DFT results

a bilayer of GaSe-type In2SSe (S-In-In-Se from the bottom) on GaSe-type In2SSe (Se-In-In-S from the bottom) in AbbA BaaB stacking, sites lettered from the bottom, anions in capitals; LDA (remark: not checked against measurements); VBM energy with the top-side vacuum level set to zero -5.966 eV; E_CBM w.r.t. the vacuum above the top surface -4.659 eV
pair of identically oriented GaS monolayers stacked as AbbA BccB, P = 2 GPa along the layer normal, ABC notation starting at the bottom, uppercase for anion sites; r2SCAN+rVV10 (remark: not checked against measurements); E_VBM − E_vac (top-side vacuum, k at 0.13 of Γ→K) -6.048 eV; VBM weight on layer 1 from the bottom 49 %; VBM weight on layer 2 from the bottom 51 %; conduction band minimum at M relative to the top vacuum level -3.839 eV; share of the CBM partial charge density in layer 1 from the bottom 48 %; share of the CBM partial charge density in layer 2 from the bottom 52 %
AP-stacked CdI2-type ZnBr2-on-ZrSe2 bilayer in the AbC AcB registry, stacking notation starts at the bottom, capitals mark anions, common in-plane lattice imposed on the layers; LDA (remark: not checked against measurements); VBM energy with the top-side vacuum level set to zero -5.421 eV; E_CBM w.r.t. the vacuum above the top surface -5.254 eV
antiparallel bilayer of GaSe-type AlSe on HfSe2 in AbC BaaB stacking, stacking notation starts at the bottom, capitals mark anions, common in-plane lattice imposed on the layers; r2SCAN+rVV10 (remark: not checked against measurements); valence-band maximum (VBM) at Γ vs. vacuum above the slab -5.883 eV; VBM weight on layer 1 from the bottom 100 %; VBM weight on layer 2 from the bottom 0.00 %; conduction band minimum at M relative to the top vacuum level -4.972 eV; share of the CBM partial charge density in layer 1 from the bottom 100 %; share of the CBM partial charge density in layer 2 from the bottom 0.00 %
bilayer of GaSe-type Ga2SeTe (Se-Ga-Ga-Te from the bottom) in AbbA BaaB stacking, registry given bottom first, anions in caps; r2SCAN+rVV10 (remark: not checked against measurements); valence-band maximum (VBM) at Γ vs. vacuum above the slab -5.033 eV; VBM weight on layer 1 from the bottom 100 %; VBM weight on layer 2 from the bottom 0.00 %; vacuum-aligned CBM at the Gamma point (top-side vacuum reference) -3.691 eV; share of the CBM partial charge density in layer 1 from the bottom 18 %; share of the CBM partial charge density in layer 2 from the bottom 82 %
monolayer GaSe-type InTe on a polar α-In2Se3-type Ga2Se3 monolayer, √3×√3 on 2×2 cells, rotated by 30°, the polar layer strained to fit, the polar layer's dipole towards GaSe-type InTe, which lies on its fourfold side; rev-vdW-DF2 with spin-orbit coupling (remark: not checked against measurements); valence band maximum relative to the vacuum above (at 0.54 of the way from Γ to M in the supercell's folded zone) -4.913 eV; VBM weight on layer 1 from the bottom 100 %; VBM weight on layer 2 from the bottom 0.00 %; conduction band edge E_c at the supercell Γ point with respect to the vacuum above the slab -4.243 eV; share of the CBM partial charge density in layer 1 from the bottom 30 %; share of the CBM partial charge density in layer 2 from the bottom 70 %
PtSSe (Se-Pt-S upward) stacked on GaS in the AbbA CbA configuration, stacking notation starts at the bottom, capitals mark anions, common in-plane lattice imposed on the layers; rev-vdW-DF2 with spin-orbit coupling (remark: not checked against measurements); E_VBM − E_vac (top-side vacuum, k at 0.24 of Γ→K) -6.422 eV; VBM weight on layer 1 from the bottom 8 %; VBM weight on layer 2 from the bottom 92 %; conduction band minimum (CBM) relative to the top-side vacuum level, at 0.46 of the way from Γ to M -5.033 eV; share of the CBM partial charge density in layer 1 from the bottom 5 %; share of the CBM partial charge density in layer 2 from the bottom 95 %
a bilayer of GaSe-type GaInS2 (S-Ga-In-S from the bottom) on SnS2 in AbC AccA stacking, sites lettered from the bottom, anions in capitals, strained to a common lattice; LDA (remark: not checked against measurements); VBM energy with the top-side vacuum level set to zero -6.652 eV; E_CBM w.r.t. the vacuum above the top surface -5.747 eV